* regular Ge-Ge bond with added O near the interface of nitrided GeO₂ on Ge(001), 1.1 Å deep in Ge, measured from interface 2: HISS (remark: one site in one model; shallow levels aren't counted; the defect moves or rebonds away from this site) stable charge across the gap of Ge 0.00 e